AM05 run on Ba2Ag4InSi3 [P-4m2] finished: formation energy = -0.25 eV per atom
r²SCAN run on Ga2P2Se3Te3 [P2/m] (remark: doubtful: it includes the strain energy of another functional's geometry) finished: formation energy = -0.06 eV per atom